Calculated properties

## H in a dilute Mo–Ti alloy (10 ppm Ti) at 55 °C
PBE with harmonic transition-state theory and trapping results
common logarithm of the permeability in mol/(m s √Pa): -18.62